Simulation summary

Crystal & Symmetry & Theory & Remark & D(E) averaged from about 0.4 eV below to about 0.4 eV above EF [states/eV per atom] & Largest on-site spin moment [μ_B] \\
\hline
PuGe3 & Pm-3m & DFT-LDA & not the ground state & 1.367 & 4.513 \\